CoPt2Ni (Cmmm) by EAM (force field) -> modulus of rigidity (Hill average) 60.98 GPa, Young's modulus (Voigt–Reuss–Hill average) 167.7 GPa, VRH Poisson's ratio 0.375